DFT results

| Crystal | Symmetry | Functional | Θ_D (elastic) [K] |
|---|---|---|---|
| inverse Heusler CoFe2Ge | - | PBEsol | 464.4 |
| AgAuSeSiSrTe3 | P1 | r2SCAN | 117.4 |